## ZnO (112̄0) [P6₃mc] grown on BaCO₃ (101) [Pnma], coincidence cell 2
r2SCAN+rVV10 with HSE06 band edges results
valence-band edge of ZnO above that of BaCO₃: 0.488 eV
conduction-band edge of ZnO above that of BaCO₃: -3.25 eV

## SnO (001) [P4/nmm] grown on TiO₂ (112) [I4₁/amd]
r2SCAN+rVV10 with HSE06 band edges results
valence-band edge of SnO above that of TiO₂: 3.32 eV
conduction-band edge of SnO above that of TiO₂: -0.0303 eV

## P4/nmm PbClF(001) on F-43m GaAs(100)
r2SCAN+rVV10 with HSE06 band edges results
valence-band edge of PbClF above that of GaAs: -3.52 eV
conduction-band edge of PbClF above that of GaAs: -0.539 eV

## F-43m ScNiBi(110) on I-42d CuAlTe2(110)
r2SCAN+rVV10 with HSE06 band edges results
valence-band edge of ScNiBi above that of CuAlTe₂: 1.24 eV
conduction-band edge of ScNiBi above that of CuAlTe₂: -0.670 eV

## C2/c ZrMo2O8(001) on I-42d CuGaSe2(110)
r2SCAN+rVV10 with HSE06 band edges results
valence-band edge of ZrMo₂O₈ above that of CuGaSe₂: -3.55 eV
conduction-band edge of ZrMo₂O₈ above that of CuGaSe₂: -0.579 eV

## SrO (100) [Fm3̄m] grown on BeO (101̄0) [P6₃mc]
r2SCAN+rVV10 with HSE06 band edges results
valence-band edge of SrO above that of BeO: 1.35 eV
conduction-band edge of SrO above that of BeO: -3.47 eV

## Fm-3m CeO2(110) on Pnma CaTiO3(100), fit 2
r2SCAN+rVV10 with HSE06 band edges results
valence-band edge of CeO₂ above that of CaTiO₃: 0.130 eV
conduction-band edge of CeO₂ above that of CaTiO₃: -0.319 eV

## NdGaO₃ (100) [Pnma] grown on CuGaSe₂ (110) [I4̄2d], coincidence cell 2
r2SCAN+rVV10 with HSE06 band edges results
remark: 4f levels left out
valence-band edge of NdGaO₃ above that of CuGaSe₂: -3.43 eV
conduction-band edge of NdGaO₃ above that of CuGaSe₂: 0.881 eV

## As₂Te₃ (201) [C2/m] grown on AlInAs₂ (100) [P4̄m2] [zincblende (110)]
r2SCAN+rVV10 with HSE06 band edges results
valence-band edge of As₂Te₃ above that of AlInAs₂: 0.118 eV
conduction-band edge of As₂Te₃ above that of AlInAs₂: -0.615 eV

## CaMg₂Sb₂ (101̄1) [P3̄m1] grown on Ca₃V₂O₈ (100) [C2/m]
r2SCAN+rVV10 with HSE06 band edges results
valence-band edge of CaMg₂Sb₂ above that of Ca₃V₂O₈: 4.49 eV
conduction-band edge of CaMg₂Sb₂ above that of Ca₃V₂O₈: 0.664 eV

## ScAlN₂ (010) [Pmc2₁] [wurtzite (10-10)] grown on Ba₂CaWO₆ (112) [I4/m]
r2SCAN+rVV10 with HSE06 band edges results
valence-band edge of ScAlN₂ above that of Ba₂CaWO₆: 2.38 eV
conduction-band edge of ScAlN₂ above that of Ba₂CaWO₆: 2.34 eV

## HfO₂ (111) [Fm3̄m] grown on MgF₂ (100) [P4₂/mnm]
r2SCAN+rVV10 with HSE06 band edges results
valence-band edge of HfO₂ above that of MgF₂: 3.06 eV
conduction-band edge of HfO₂ above that of MgF₂: -1.14 eV

## F-43m InAs(110) on Pm-3m Ca3BiN(110)
r2SCAN+rVV10 with HSE06 band edges results
valence-band edge of InAs above that of Ca₃BiN: -0.583 eV
conduction-band edge of InAs above that of Ca₃BiN: -1.00 eV

## P-3m1 Tm2O2S(01-11) on P2/c InTaO4(010)
r2SCAN+rVV10 with HSE06 band edges results
remark: 4f levels left out
valence-band edge of Tm₂O₂S above that of InTaO₄: 2.02 eV
conduction-band edge of Tm₂O₂S above that of InTaO₄: 0.798 eV

## F-43m BeTe(110) on P-4m2 CdZnTe2(100) [zincblende (110)]
r2SCAN+rVV10 with HSE06 band edges results
valence-band edge of BeTe above that of CdZnTe₂: -0.0797 eV
conduction-band edge of BeTe above that of CdZnTe₂: 0.775 eV

## BaTiO₃ (110) [P4mm] grown on ZnSe (110) [F4̄3m]
r2SCAN+rVV10 with HSE06 band edges results
valence-band edge of BaTiO₃ above that of ZnSe: -2.60 eV
conduction-band edge of BaTiO₃ above that of ZnSe: -1.65 eV

## CuScO₂ (101̄0) [P6₃/mmc] grown on BaHCl (101) [P4/nmm]
r2SCAN+rVV10 with HSE06 band edges results
valence-band edge of CuScO₂ above that of BaHCl: 1.02 eV
conduction-band edge of CuScO₂ above that of BaHCl: 0.237 eV

## AgInSe₂ (110) [I4̄2d] grown on LaYO₃ (001) [Pnma], coincidence cell 2
r2SCAN+rVV10 with HSE06 band edges results
valence-band edge of AgInSe₂ above that of LaYO₃: 1.21 eV
conduction-band edge of AgInSe₂ above that of LaYO₃: -4.27 eV

## TlBiS₂ (101̄4) [R3̄m] grown on Cs₂S (001) [Pnma], coincidence cell 2
r2SCAN+rVV10 with HSE06 band edges results
valence-band edge of TlBiS₂ above that of Cs₂S: 0.951 eV
conduction-band edge of TlBiS₂ above that of Cs₂S: -1.87 eV

## Pb₂OClF (001) [Cmme] grown on CuInS₂ (101) [I4̄2d]
r2SCAN+rVV10 with HSE06 band edges results
valence-band edge of Pb₂OClF above that of CuInS₂: -1.31 eV
conduction-band edge of Pb₂OClF above that of CuInS₂: 0.836 eV

## Sc₂O₃ (100) [Ia3̄] grown on HfO₂ (001) [P4₂/nmc], coincidence cell 2
r2SCAN+rVV10 with HSE06 band edges results
valence-band edge of Sc₂O₃ above that of HfO₂: 0.710 eV
conduction-band edge of Sc₂O₃ above that of HfO₂: 0.0911 eV

## MgGeP₂ (001) [I4̄2d] grown on InP (100) [F4̄3m]
r2SCAN+rVV10 with HSE06 band edges results
valence-band edge of MgGeP₂ above that of InP: -0.272 eV
conduction-band edge of MgGeP₂ above that of InP: 0.431 eV

## LiCl (100) [Fm3̄m] grown on MgS (100) [Fm3̄m]
r2SCAN+rVV10 with HSE06 band edges results
valence-band edge of LiCl above that of MgS: -2.49 eV
conduction-band edge of LiCl above that of MgS: 1.57 eV

## WS₂ (0001) [P6₃/mmc] grown on Mg₃Sb₂ (011̄1) [P3̄m1], coincidence cell 3
r2SCAN+rVV10 with HSE06 band edges results
valence-band edge of WS₂ above that of Mg₃Sb₂: -0.0728 eV
conduction-band edge of WS₂ above that of Mg₃Sb₂: 0.914 eV

## BN (110) [F4̄3m] grown on InSe (0001) [P6̄m2]
r2SCAN+rVV10 with HSE06 band edges results
valence-band edge of BN above that of InSe: -2.11 eV
conduction-band edge of BN above that of InSe: 2.58 eV

## Bi₂Al₄O₉ (001) [Pbam] grown on AgCl (100) [Fm3̄m]
r2SCAN+rVV10 with HSE06 band edges results
valence-band edge of Bi₂Al₄O₉ above that of AgCl: -0.527 eV
conduction-band edge of Bi₂Al₄O₉ above that of AgCl: 0.974 eV

## CaWO₄ (001) [I4₁/a] grown on Zr₃GeO₈ (001) [I4̄2m]
r2SCAN+rVV10 with HSE06 band edges results
valence-band edge of CaWO₄ above that of Zr₃GeO₈: -0.155 eV
conduction-band edge of CaWO₄ above that of Zr₃GeO₈: -0.290 eV

## CaS (100) [Fm3̄m] grown on LaSF (101) [P4/nmm], coincidence cell 3
r2SCAN+rVV10 with HSE06 band edges results
valence-band edge of CaS above that of LaSF: 0.363 eV
conduction-band edge of CaS above that of LaSF: 1.41 eV

## FeF₂ (001) [P4₂/mnm] grown on Ba₅Sb₄ (001) [Cmce]
r2SCAN+rVV10 with HSE06 band edges results
valence-band edge of FeF₂ above that of Ba₅Sb₄: -1.75 eV
conduction-band edge of FeF₂ above that of Ba₅Sb₄: 1.25 eV

## Pnma PbBr2(001) on P21 Te2O5(100)
r2SCAN+rVV10 with HSE06 band edges results
valence-band edge of PbBr₂ above that of Te₂O₅: 2.05 eV
conduction-band edge of PbBr₂ above that of Te₂O₅: 2.23 eV

## ZnF₂ (110) [P4₂/mnm] grown on Ba₅Sb₄ (100) [Cmce]
r2SCAN+rVV10 with HSE06 band edges results
valence-band edge of ZnF₂ above that of Ba₅Sb₄: -5.53 eV
conduction-band edge of ZnF₂ above that of Ba₅Sb₄: -0.0869 eV

## P63mc CdSe(0001)A on P63/mmc MoS2(0001), fit 2
r2SCAN+rVV10 with HSE06 band edges results
valence-band edge of CdSe above that of MoS₂: -0.621 eV
conduction-band edge of CdSe above that of MoS₂: -0.610 eV